Calculated properties

| Compound | Symmetry | System | Functional | Remark | Result |
|---|---|---|---|---|---|
| PtSe2 under ZrSSe (S-Zr-Se from the bottom), AbC AcB-stacked bilayer | - | registry given bottom first, anions in caps, strained to a shared lattice constant a | rev-vdW-DF2 | not checked against measurements | E_VBM − E_vac (top side) -5.783 eV; vacuum-aligned CBM (top-side vacuum reference) -5.404 eV |
| N2O on EtCp-precovered Ir(111) (1.9 EtCp/nm²) | - | in-plane cell area 1.61 nm² | r²SCAN+rVV10//rev-vdW-DF2 | the same calculation in rev-vdW-DF2 missed its lab check on clean surfaces | binding energy to the surface (negative if bound) -1.05 eV |
| amorphous In-Ga-Zn oxide (In:Ga:Zn = 2:1:3) | - | O atom (bonded to 2 In and 2 Zn; 2.73 Å from the defect) at interstitial H (charge -1; as H on metal; nearest metals Zn at 1.9 Å, In at 1.9 Å, Zn at 2.1 Å, Zn at 2.2 Å and In at 3.4 Å) | HSE06 on r²SCAN geometries | such values missed their lab check; a learned potential made the glass; usually not the lowest form at this charge; includes a lasting rearrangement of the glass | ¹⁷O QCC (C_Q) -2.91 MHz |
| amorphous InZnO_x (In/Zn = 1/2) | - | O atom (bonded to 1 In and 3 Zn; 3.89 Å from the defect) at an O vacancy (charge +2; the missing O was bonded to 2 In and 1 Zn; nearest metals In at 2.1 Å, Zn at 2.2 Å, In at 2.3 Å, Zn at 2.6 Å and Zn at 3.2 Å) | r²SCAN | not checked against measurements; a learned potential made the glass; without the cell's charged background, about 0.2 eV higher per unit of positive charge; with the core hole its sign may differ | initial-state O 1s binding energy relative to the average for oxygen in the defect-free film -0.35 eV; change in the atom's initial-state O 1s binding energy on introducing the defect -0.22 eV |
| non-crystalline Ga2O3 | - | O atom (bonded to 3 Ga; 1.94 Å from the defect) at an O vacancy (charge 0; the missing O was bonded to 3 Ga; nearest metals Ga at 2.1 Å, Ga at 2.1 Å, Ga at 2.3 Å, Ga at 3.0 Å and Ga at 3.2 Å) | LAK on r²SCAN geometries | such values missed their lab check; a learned potential made the glass | ¹⁷O QCC (C_Q) 5.28 MHz |
| gaseous GaBr3(C2H4) | - | name: tribromo(ethylene)gallium | G0W0@ωB97X-D3(BJ)//ωB97X-D3(BJ) | - | ionization energy of occupied level 1, counted from the highest, degenerate levels grouped 10.5 eV |
| product complex of the gas-phase ligand exchange Rh(hfac)(CO)2 + SiH(CH3)3 → RhH(CO)2 + Si(CH3)3(OC(CF3)(CHC(CF3)(O))) | - | singlet; hfac: hexafluoroacetylacetonate | PW6B95-D3(BJ)//ωB97X-D3(BJ) | not checked against measurements | relative enthalpy at 298 K (vs. separated reactants) 22.3 kJ mol⁻¹ |
| amorphous In-Zn oxide (In:Zn = 1:3) | - | In atom (bonded to 5 O; 3.58 Å from the defect) at interstitial H (charge +1; as a hydroxyl; nearest metals Zn at 2.3 Å, Zn at 2.4 Å, In at 2.7 Å, Zn at 2.9 Å and Zn at 3.2 Å) | r²SCAN | such values missed their lab check, which had only other elements; a learned potential made the glass; includes a lasting rearrangement of the glass | ¹¹⁵In nuclear quadrupole coupling constant (C_Q) 62 MHz; quadrupolar asymmetry parameter η_Q 0.87 |
| BH2OC(CH3)(CHC(CH3)(O))* → BH2* + acac* on Mo(321) | - | acac: acetylacetonate | rev-vdW-DF2 | this method missed its lab check; a lower, chelated state may have been missed | activation energy (E_a) relative to the adsorbed reactant state 0.45 eV |
| interstitial O near the interface of amorphous HfO2 on monolayer WS2 | - | 3.7 Å into the amorphous HfO2 from interface 2, bonded to 2 Hf at charge 0, bonded to 4 Hf at charge -2 | HSE06+D3(BJ) | one site in one model; includes a wider rearrangement of the stack; the defect moves or rebonds away from this site; its depth differs with its charge; this method missed its lab check | defect level (0/-2) above the valence band edge of monolayer WS2 0.78 eV; (0/-2) defect level below E_C of 1L WS2 1.29 eV; 0/-2 CTL referenced to the VBM of amorphous HfO2 2.08 eV; thermodynamic transition level (0/-2), energy below the conduction band minimum of amorphous HfO2 3.47 eV |
| WSi2 | - | step along [1-11] on the (110) surface, C11b structure, unreconstructed, one layer high, from the vicinal (4 3 -1) surface with terraces 13.7 Å wide, lowest-energy edge termination in PBEsol at midway chemical potentials, whose least coordinated atom is Si with 5 neighbours, stoichiometric, for the W atom with 7 neighbours within 3.13 Å | GGA-PBEsol | - | outward displacement from the bulk position normal to the vicinal surface -0.14 angstrom; average change from bulk in the lengths of bonds to neighboring atoms -2.3 %; centroid of the occupied d-projected DOS with respect to E_F -2.32 eV |
| a bilayer of PtSSe (S-Pt-Se from the bottom) on SnS2 in AbC CaB stacking | - | sites lettered from the bottom, anions in capitals, strained to a common lattice | optB86b-vdW | not checked against measurements; sensitive to the choice of valence shells | total energy referenced to the AbC AbC stacking order 105.20 meV per unit cell; perpendicular distance between facing atomic planes of neighbouring layers 3.613 angstrom |
| H-terminated Ge(100)-(2×1) (one H per dimer atom) | - | band of the antisymmetric Si-C stretch of CH3 bonded to Si (mixed with the rock of CH3 bonded to Si; 2 modes per cell) at the reacting site after the step Ge-H* + SiMe3(NMe2) → Ge-SiMe3* + HNMe2, in-plane cell area of 1.3 nm² | r²SCAN+rVV10 | the product may have lower forms | intensity-weighted average harmonic wavenumber 696 cm^-1; harmonic frequency ω of the deuterated analog (D for H) 546 cm^-1 |
| hydroxylated (-111) face of monoclinic-phase HfO2 bearing 2.3 terminal and 2.3 bridging OH groups per square nanometer | - | surface O atom (bonded to H and Hf, and to Si of the adsorbate; 0.2 Å above the adsorbate-free surface's top heavy atom) beside intact adsorbed SiCl2, adsorbate coverage of 0.76 per nm² | PBEsol ΔSCF on r²SCAN+rVV10 geometries | its lab check passed, but had no case like this; at best metastable, as a reacted form is lower | binding energy E_b of the oxygen 1s level with respect to the vacuum level of the surface without adsorbates (calibrated to one measured line) 537.48 eV; O 1s relative binding energy (substrate line set to zero) 2.14 eV |
| amorphous oxide with a metal composition of In:Ga:Zn = 1:2:1 | - | In atom (with a share of the trapped electrons; neighbours O at 2.14, 2.20, 2.25, 2.26 and 2.27 Å; nearest metal Ga at 2.81 Å; 2.0 Å from the defect) at an O vacancy with one H 3.9 Å away (charge -1; as H on metal; the missing O was bonded to 1 In, 2 Ga and 1 Zn; the metals nearest to the vacant site are Ga at 1.8 Å, In at 2.0 Å, In at 2.2 Å, Zn at 2.5 Å and In at 3.2 Å) | LAK ΔSCF on r²SCAN geometries | not checked against measurements; a learned potential made the glass; the structure isn't a minimum in HSE06; metals trap two of the electrons, and in HSE06 such forms are almost never as stable as charge +1; without the cell's charged background, about 0.2 eV higher per unit of positive charge | In 3d core-level shift (CLS) from the mean In binding energy in the pristine film -0.51 eV |
| β-Si3N4(0001) surface with 6.0 NH2 and 6.0 NH groups per nm² | - | Cl atom (in Cl5H5HfN3Si2; bonded to Si; Cl-Si 2.04 Å; one of 4 alike) of the adsorbed product of the step Hf-N-H* + Si2Cl6 → Hf-N-Si(SiCl3)Cl2* + HCl (earlier: HfCl4 binds at N-H and loses Cl as HCl, then NH3 replaces the grafted group's Cl with NH2, releasing HCl (three times); SiCl3 = trichlorosilyl), adsorbate coverage of 0.67 per nm² | PBEsol ΔSCF on r²SCAN+rVV10 geometries | not checked against measurements; the product may have lower forms | ΔBE(Cl 2p3/2) vs. Cl bonded to Si in Si2Cl6(g) -3.10 eV |
| amorphous oxide with a metal composition of In:Ga:Zn = 5:1:6 | - | O atom (neighbours Ga at 1.92 Å (which has 5 O), Zn at 2.02 Å (4 O), In at 2.20 Å (4 O), In at 2.21 Å (6 O); 3.21 Å from the defect) at an O vacancy holding one H (charge -1; as H on metal; the missing O was bonded to 2 In and 2 Zn; nearest metals Zn at 1.8 Å, In at 1.9 Å, In at 1.9 Å, Zn at 2.5 Å and Zn at 3.1 Å) | HSE06 ΔSCF on r²SCAN geometries | not checked against measurements; a learned potential made the glass; the structure isn't a minimum in HSE06; metals trap two of the electrons, and in HSE06 such forms are almost never as stable as charge +1; without the cell's charged background, about 0.2 eV higher per unit of positive charge | O 1s core-level shift (CLS) from the mean O binding energy in the pristine film 0.77 eV |
| 2H-MoS2 (space group P63/mmc) with N replacing 2.08% of the S atoms (7.7×10²⁰ cm⁻³) | - | layered bulk, neutral dopants in a periodic supercell, undoped r2SCAN+rVV10 lattice parameters, without SOC | LAK on r²SCAN+rVV10 geometries | not checked against measurements | depth of the Fermi level below the VBM (pristine host, same hole density, compensating jellium) 0.385 eV |
| Al2O3(1-102) (α phase, clean surface) | - | Cl atom (bonded to Al of the surface) of reacted SiMe3Cl (split into C3H9Si (on O) and Cl (on Al)), adsorbate coverage of 0.82 per nm² | r²SCAN ΔSCF on r²SCAN+rVV10 geometries | its lab check passed, but had no case like this; other products may be lower | binding energy E_b of the chlorine 2p3/2 level with respect to the vacuum level of the surface without adsorbates (calibrated to one measured line) 203.02 eV |
| amorphous InGaO_x (In/Ga = 1/2) | - | O atom (neighbours Ga at 1.87 Å (which has 5 O), Ga at 1.88 Å (4 O), In at 2.14 Å (6 O)), quenched sample no. 2, free of defects, convolved with a 1 eV broadening function, energies calibrated on the observed peak of ZnO | r²SCAN with a full core hole | not checked against measurements; a learned potential made the glass | O K-edge absorption intensity at the top of peak 1 of 3 (as a cross section) 1.13 Mb; O K-edge absorption cross section at the 2nd of 3 peaks 1.12 Mb; O K-edge absorption cross section at the 3rd of 3 peaks 0.49 Mb |
| the sublimation 1/2 Bi2(Et)4(s) → BiC4H10(g) | - | molecular crystal, space group P21/c, 2 formula units per primitive cell | PBE0-D4//rev-vdW-DF2 | the same calculation in rev-vdW-DF2 missed its lab check on differences between like compounds | energy of sublimation in the static-lattice approximation 135.5 kJ mol⁻¹; enthalpy of sublimation at 298 K 130.8 kJ mol⁻¹ |
| TaF5 on Si-terminated TaSi2(10-12) with 6.5 preadsorbed CH3 per nm² | - | in-plane cell area 1.53 nm² | rev-vdW-DF2 | this method missed its lab check on clean surfaces; the surface itself rearranges | binding energy to the surface (negative if bound) -0.44 eV |
| rutile GeO2 | P42/mnm | Au_Ge defect, charge -1, spin 1, about D2h symmetry, nucleus: Ge with 6 O at 1.82 to 1.94 Å, 2.92 Å from the atom with the most spin, mean of 2 alike | DD-PBE0 on HSE06 geometries | - | C_Q(⁷³Ge) -31.2 MHz; integrated spin magnetization in the atom's Voronoi volume -0.001 electrons |
| wurtzite OZn | - | (Cu_Zn–Li_Zn) defect complex, charge -1, spin 1/2, about Cs symmetry, nucleus: Zn with 4 O at 1.97 to 1.98 Å, 3.25 Å from the atom with the most spin, mean of 2 alike | r²SCAN on HSE06 geometries | - | ⁶⁷Zn quadrupolar coupling constant C_Q -0.67 MHz; integrated spin magnetization in the atom's Voronoi volume 0.004 electrons |
| V_O near the a-Al2O3/a-SiO2 interface | - | 6.1 Å into the amorphous SiO2 from interface 1, total charge 0, reaction: among the atoms of Si-Si + a free H atom, a step that forms Si-H | HSE06 | one path at one site in one model; not checked against measurements | initial-state energy vs. neutral site plus a gas-phase H atom 0.02 eV; final-state energy relative to the neutral site and a free H atom -3.37 eV |
| CoSi | P213 | self-supporting film (orientation (100), thickness 3.07 nm), at 300 K, transport along the better-conducting in-plane <100> axis, 56 atomic layers thick, two Co/Si surfaces each cut 1.32 Å above the adjacent Co/Si layer | RPBE on rescaled r²SCAN geometries | not checked against measurements; functionals differ widely on its moments; very sensitive to the Fermi level | ballistic electrical conductance per unit transverse length 5.97 G₀/nm; area-normalized ballistic conductance 0.148 ×10¹⁵ S/m²; Sharvin conductance per unit area relative to the bulk value 1.97; conductivity relative to bulk at the same constant relaxation time 1.77; majority-spin ballistic conductance fraction G_maj/(G_maj + G_min) 67 % |
| clean (100) surface of CoO | - | reaction Co* + MoF6(g) → [1 Mo in Co's place, with 4 F adsorbed]* + CoF2(g) at a top Co atom (originally bonded to 5 O), surface area of 1.42 nm² per cell | RPBE//r²SCAN+rVV10 | not checked against measurements; its electronic state is in doubt; the new atom lies far from the old one's site | reaction energy ΔE of the surface conversion -0.89 eV |
| bare InAs(110) | - | reaction MeOH → OMe* + H* (dissociative adsorption), 1.57 nm² cell | rev-vdW-DF2//r²SCAN+rVV10 | r2SCAN+rVV10 missed its lab check on barriers | activation energy from the adsorbed state 1.44 eV; transition state energy with respect to the isolated reactants 0.68 eV; activation energy of the reverse reaction 0.42 eV |
| ZrCl4 adsorbed on bare ZrN(100) | - | coverage 0.73 per nm², intact | r²SCAN+rVV10 | - | Q_Bader(adsorbate), net -1.11 e; ΔΦ 0.97 eV |
| amorphous GaZnO_x (Ga/Zn = 1/5) | - | O atom (bonded to 2 Ga and 1 Zn; 2.55 Å from the defect) at an O vacancy with one H 2.5 Å away (charge -1; as H on metal; the missing O was bonded to 1 Ga and 3 Zn; the metals nearest to the vacant site are Ga at 1.6 Å, Zn at 1.6 Å, Zn at 1.7 Å, Zn at 2.5 Å and Ga at 3.2 Å) | r²SCAN | such values missed their lab check; a learned potential made the glass; metals trap two of the electrons, and in HSE06 such forms are almost never as stable as charge +1 | ¹⁷O QCC (C_Q) 5.36 MHz; quadrupolar asymmetry parameter η_Q 0.62 |
| RuTi | Pm-3m | O_i defect, in 1 bar H2O + 1 bar H2, provided no compound precipitates | RPBE on rescaled r²SCAN geometries | not checked against measurements | common logarithm of the equilibrium O-to-host atom ratio in solid solution at 100 °C -17.9; common logarithm of the equilibrium O-to-host atom ratio in solid solution at 400 °C -10.7; common logarithm of the equilibrium O-to-host atom ratio in solid solution at 800 °C -7.2 |
| wurtzite AlN | - | (Be_Al–C_N) defect complex, charge -1, spin 1/2, about C3v symmetry, nucleus: C with 3 Al at 1.90 Å, part of the defect and with the most spin | DD-PBE0 on HSE06 geometries | - | ¹³C Fermi contact term a 36.3 MHz; dipolar ¹³C hyperfine coupling constant T (A∥ = a_iso + 2T) 55.8 MHz; integrated spin magnetization in the atom's Voronoi volume 0.650 electrons |